hcp Ru(10-10) roughened by 0.5 monolayer of its own atoms on random lattice sites and then with 7.6 O atoms per nm², deposited at random and annealed, mean of 2 samples, cut with its top layer 0.78 Å above the next, 92 Å² surface cell by r²SCAN -> mean Ru-O bond length between added atoms and the substrate 2.03 Å